Calculated properties

When the Zn-Si pair (Zn_Ga–Si_In) in CuAu-I ordered In0.5Ga0.5As (ordered model with indium and gallium on alternate (001) planes (actual alloy mostly disordered), defect charge 0) is calculated with r²SCAN, the Bader charge of one As atom 1.3 Å from the defect center is -0.75 e, the Bader charge of one As atom 3.1 Å from the defect center is -0.75 e, the As Bader charge (mean of 2 atoms, 3.2 Å from defect centre) is -0.72 e, the Bader charge of one As atom 3.3 Å from the defect center is -0.70 e, the In Bader charge (mean of 2 atoms, 3.6 Å from defect centre) is 0.70 e and the Ga Bader charge (mean of 2 atoms, 3.6 Å from defect centre) is 0.68 e.